Calculated properties

PBEsol+DMFT run on Mn5Pt [Cmmm] finished: largest local d moment surviving at long times in the paramagnet = 1.793 Bohr magnetons, highest instantaneous on-site magnetic moment of the d electrons = 2.646 Bohr magnetons, quasiparticle mass enhancement 1/Z = 3.274
PBEsol+DMFT run on InPtTi2 [P4/mmm, tetragonal] finished: largest local d moment surviving at long times in the paramagnet = 0.348 Bohr magnetons, highest instantaneous on-site magnetic moment of the d electrons = 1.669 Bohr magnetons, quasiparticle mass enhancement 1/Z = 1.352
PBEsol+DMFT run on cubic MnZrF6 [Fm-3m], +1% biaxial strain in the (001) plane finished: largest local d moment surviving at long times in the paramagnet = 4.920 Bohr magnetons, highest instantaneous on-site magnetic moment of the d electrons = 4.928 Bohr magnetons
PBEsol+DMFT run on ZnNbZr [I4mm, tetragonal] finished: largest local d moment surviving at long times in the paramagnet = 0.152 Bohr magnetons, highest instantaneous on-site magnetic moment of the d electrons = 1.771 Bohr magnetons, quasiparticle mass enhancement 1/Z = 1.077
PBEsol+DMFT run on hexagonal Mn3Ge [P63/mmc], -2.25% uniaxial strain along [0001], other dimensions held finished: largest local d moment surviving at long times in the paramagnet = 2.955 Bohr magnetons, highest instantaneous on-site magnetic moment of the d electrons = 3.283 Bohr magnetons
PBEsol+DMFT run on Ru2CaGeP [I4mm, tetragonal] finished: largest local d moment surviving at long times in the paramagnet = 0.046 Bohr magnetons, highest instantaneous on-site magnetic moment of the d electrons = 1.419 Bohr magnetons, quasiparticle mass enhancement 1/Z = 1.107
PBEsol+DMFT run on VPt2S3Se3 [P3m1] finished: largest local d moment surviving at long times in the paramagnet = 1.215 Bohr magnetons, highest instantaneous on-site magnetic moment of the d electrons = 2.105 Bohr magnetons, quasiparticle mass enhancement 1/Z = 2.012
PBEsol+DMFT run on Ir2Ni [P-3m1], -1% uniaxial strain along [11-20] finished: largest local d moment surviving at long times in the paramagnet = 0.154 Bohr magnetons, highest instantaneous on-site magnetic moment of the d electrons = 1.044 Bohr magnetons, quasiparticle mass enhancement 1/Z = 1.278
PBEsol+DMFT run on Zn8Ni [I4/mmm, tetragonal] finished: largest local d moment surviving at long times in the paramagnet = 0.034 Bohr magnetons, highest instantaneous on-site magnetic moment of the d electrons = 0.875 Bohr magnetons, quasiparticle mass enhancement 1/Z = 1.054
PBEsol+DMFT run on nickel diselenide [P-3m1, trigonal], +2.4% biaxial (0001) strain at constant perpendicular cell length finished: largest local d moment surviving at long times in the paramagnet = 0.084 Bohr magnetons, highest instantaneous on-site magnetic moment of the d electrons = 1.087 Bohr magnetons, quasiparticle mass enhancement 1/Z = 1.160
PBEsol+DMFT run on TiAl3-type Pd3V, +3% [100]/[001] shear strain finished: largest local d moment surviving at long times in the paramagnet = 1.075 Bohr magnetons, highest instantaneous on-site magnetic moment of the d electrons = 2.212 Bohr magnetons, quasiparticle mass enhancement 1/Z = 1.838
PBEsol+DMFT run on vanadium(IV) telluride [R3m, rhombohedral] finished: largest local d moment surviving at long times in the paramagnet = 0.766 Bohr magnetons, highest instantaneous on-site magnetic moment of the d electrons = 2.012 Bohr magnetons, quasiparticle mass enhancement 1/Z = 1.778
PBEsol+DMFT run on Al2Rh3Fe [P4/mmm, tetragonal], +3% uniaxial deformation along [100] finished: largest local d moment surviving at long times in the paramagnet = 2.967 Bohr magnetons, highest instantaneous on-site magnetic moment of the d electrons = 3.094 Bohr magnetons
PBEsol+DMFT run on ZnCo2Nb [Fm-3m, cubic], (001) plane strained biaxially by +1.2% finished: largest local d moment surviving at long times in the paramagnet = 0.387 Bohr magnetons, highest instantaneous on-site magnetic moment of the d electrons = 1.735 Bohr magnetons, quasiparticle mass enhancement 1/Z = 1.687
PBEsol+DMFT run on VMgI4 [R-3m, rhombohedral], +2.4% uniaxial deformation along [11-20] finished: largest local d moment surviving at long times in the paramagnet = 3.025 Bohr magnetons, highest instantaneous on-site magnetic moment of the d electrons = 3.113 Bohr magnetons
PBEsol+DMFT run on zinc titanium nitride [I-42d, tetragonal] finished: largest local d moment surviving at long times in the paramagnet = 0.026 Bohr magnetons, highest instantaneous on-site magnetic moment of the d electrons = 1.337 Bohr magnetons